Computed values

With DFT (r2SCAN), we obtain for interstitial H in intermetallic LaNi4Cd (Pmma, no. 51) a binding energy of one added H atom of 0.36 eV, a volume that one added H atom takes up of 3.7 Å³ and a change of the cell's net moment with one H atom added of 0.00 μB. Calculations on interstitial H in CoPt4CuAl2 (P4/mmm) with DFT (r2SCAN) yield a binding energy of one added H atom of -0.60 eV, a volume that one added H atom takes up of 2.7 Å³ and a change of the cell's net moment with one H atom added of -0.44 μB. Calculations on interstitial H in intermetallic LaAl4 (Imma, no. 74) with DFT (r2SCAN) yield a binding energy of one added H atom of -0.03 eV, a volume that one added H atom takes up of 2.4 Å³ and a change of the cell's net moment with one H atom added of 0.00 μB. Calculations on interstitial H in LaCu4Al (Cmmm) with DFT (r2SCAN) yield a binding energy of one added H atom of 0.26 eV, a volume that one added H atom takes up of 1.3 Å³ and a change of the cell's net moment with one H atom added of 0.00 μB. Calculations on interstitial H in intermetallic PuAl4 (Imma, no. 74) with DFT (r2SCAN) yield a binding energy of one added H atom of 0.04 eV, a volume that one added H atom takes up of 2.2 Å³ and a change of the cell's net moment with one H atom added of 0.12 μB. With DFT (r2SCAN), we obtain for interstitial H in La2ThAl4 (Immm) a binding energy of one added H atom of 0.98 eV, a volume that one added H atom takes up of 0.2 Å³ and a change of the cell's net moment with one H atom added of -0.83 μB. With DFT (r2SCAN), we obtain for interstitial H in intermetallic PrScPt (I4/mmm, no. 139) (remark: 4f moments left out) a binding energy of one added H atom of 0.85 eV, a volume that one added H atom takes up of 0.1 Å³ and a change of the cell's net moment with one H atom added of 0.92 μB. With DFT (r2SCAN), we obtain for interstitial H in ThOs2SiC (Cmcm, no. 63) a binding energy of one added H atom of -0.62 eV, a volume that one added H atom takes up of 2.6 Å³ and a change of the cell's net moment with one H atom added of 0.00 μB. Calculations on interstitial H in LaPt3 (I41/amd) with DFT (r2SCAN) yield a binding energy of one added H atom of -0.07 eV, a volume that one added H atom takes up of 2.9 Å³ and a change of the cell's net moment with one H atom added of 0.00 μB. Calculations on interstitial H in Ra3Pd8 (C2/m) with BEEF-vdW yield a binding energy of one added H atom of 0.13 eV, a volume that one added H atom takes up of 6.3 Å³ and a change of the cell's net moment with one H atom added of 0.00 μB. With DFT (r2SCAN), we obtain for interstitial H in intermetallic BaSrPt (R3m, no. 160) a binding energy of one added H atom of 0.37 eV, a volume that one added H atom takes up of -23.9 Å³ and a change of the cell's net moment with one H atom added of 0.00 μB. Calculations on interstitial H in intermetallic Ca3YNi6 (P2/m, no. 10) with DFT (r2SCAN) yield a binding energy of one added H atom of 0.48 eV, a volume that one added H atom takes up of 4.9 Å³ and a change of the cell's net moment with one H atom added of 0.00 μB. With DFT (r2SCAN), we obtain for interstitial H in Dy2NiCu2Si5 (dysprosium nickel copper silicide) (P4mm, no. 99) (remark: 4f moments left out) a binding energy of one added H atom of -0.58 eV, a volume that one added H atom takes up of 3.1 Å³ and a change of the cell's net moment with one H atom added of 0.00 μB. With DFT (r2SCAN), we obtain for interstitial H in intermetallic SrCo2Al9 (P6/mmm, no. 191) a binding energy of one added H atom of -0.15 eV, a volume that one added H atom takes up of 2.7 Å³ and a change of the cell's net moment with one H atom added of 0.00 μB. Calculations on interstitial H in intermetallic PrPt (Pnma, no. 62) with DFT (r2SCAN) (remark: 4f moments left out) yield a binding energy of one added H atom of 0.15 eV, a volume that one added H atom takes up of 4.1 Å³ and a change of the cell's net moment with one H atom added of 0.00 μB. With DFT (r2SCAN), we obtain for interstitial H in CaPd7Sb (calcium palladium antimonide) (P4/mmm, no. 123) a binding energy of one added H atom of 0.57 eV, a volume that one added H atom takes up of 1.8 Å³ and a change of the cell's net moment with one H atom added of 0.00 μB. With DFT (r2SCAN), we obtain for interstitial H in Tm5Pd2Tl (I4/mcm) (remark: 4f moments left out) a binding energy of one added H atom of 1.25 eV, a volume that one added H atom takes up of -0.6 Å³ and a change of the cell's net moment with one H atom added of 0.00 μB. Calculations on interstitial H in intermetallic LaPd (Pnma, no. 62) with DFT (r2SCAN) yield a binding energy of one added H atom of 0.52 eV, a volume that one added H atom takes up of 3.2 Å³ and a change of the cell's net moment with one H atom added of 0.00 μB. Calculations on interstitial H in intermetallic Lu2MgNiCd (P4mm, no. 99) with DFT (r2SCAN) yield a binding energy of one added H atom of 0.47 eV, a volume that one added H atom takes up of 2.0 Å³ and a change of the cell's net moment with one H atom added of 0.00 μB. Calculations on interstitial H in Ti2WB6 (R-3m) with DFT (r2SCAN) yield a binding energy of one added H atom of -2.35 eV, a volume that one added H atom takes up of 2.6 Å³ and a change of the cell's net moment with one H atom added of 0.00 μB. With DFT (r2SCAN), we obtain for interstitial H in ScReB4 (scandium rhenium boride) (Cmmm, no. 65) a binding energy of one added H atom of -1.16 eV, a volume that one added H atom takes up of 2.3 Å³ and a change of the cell's net moment with one H atom added of 0.00 μB. With DFT (r2SCAN), we obtain for interstitial H in Ru3Ge5As2 (I-43m, no. 217) a binding energy of one added H atom of -0.66 eV, a volume that one added H atom takes up of 3.3 Å³ and a change of the cell's net moment with one H atom added of 0.00 μB. With DFT (r2SCAN), we obtain for interstitial H in ScIrB4 (scandium iridium boride) (Cmmm, no. 65) a binding energy of one added H atom of -1.72 eV, a volume that one added H atom takes up of 3.9 Å³ and a change of the cell's net moment with one H atom added of 0.00 μB. Calculations on interstitial H in LaErAl4 (P6/mmm) with DFT (r2SCAN) (remark: 4f moments left out) yield a binding energy of one added H atom of 0.40 eV, a volume that one added H atom takes up of 0.0 Å³ and a change of the cell's net moment with one H atom added of 0.00 μB. Calculations on interstitial H in NpIr2Si2 (neptunium iridium silicide) (I4/mmm, no. 139) with DFT (r2SCAN) yield a binding energy of one added H atom of -0.49 eV, a volume that one added H atom takes up of 2.7 Å³ and a change of the cell's net moment with one H atom added of 0.09 μB. With DFT (r2SCAN), we obtain for interstitial H in Pd5B2 (palladium boride) (C2/c, no. 15) a binding energy of one added H atom of -0.30 eV, a volume that one added H atom takes up of 2.4 Å³ and a change of the cell's net moment with one H atom added of 0.00 μB. With DFT (r2SCAN), we obtain for interstitial H in HoMoSiB2 (P21/m, no. 11) (remark: 4f moments left out) a binding energy of one added H atom of -0.21 eV, a volume that one added H atom takes up of 0.6 Å³ and a change of the cell's net moment with one H atom added of 0.00 μB. With DFT (r2SCAN), we obtain for interstitial H in intermetallic YPt5Al2 (I4/mmm, no. 139) a binding energy of one added H atom of -0.54 eV, a volume that one added H atom takes up of 4.6 Å³ and a change of the cell's net moment with one H atom added of 0.00 μB. With DFT (r2SCAN), we obtain for interstitial H in Pt2Ge (platinum germanide) (I4/mmm, no. 139) a binding energy of one added H atom of -0.76 eV, a volume that one added H atom takes up of 4.5 Å³ and a change of the cell's net moment with one H atom added of 0.00 μB. With DFT (PBE), we obtain for interstitial H in LaRe4Al8 (I4/mmm) a binding energy of one added H atom of 0.26 eV, a volume that one added H atom takes up of 1.1 Å³ and a change of the cell's net moment with one H atom added of 0.00 μB. Calculations on interstitial H in ScRhIrSi2 (scandium rhodium iridium silicide) (P4/nmm, no. 129) with DFT (PBEsol) yield a binding energy of one added H atom of -0.36 eV, a volume that one added H atom takes up of 1.6 Å³ and a change of the cell's net moment with one H atom added of 0.00 μB. Calculations on interstitial H in TiAl2 (I41/amd) with DFT (r2SCAN) yield a binding energy of one added H atom of -0.25 eV, a volume that one added H atom takes up of 1.6 Å³ and a change of the cell's net moment with one H atom added of 0.00 μB.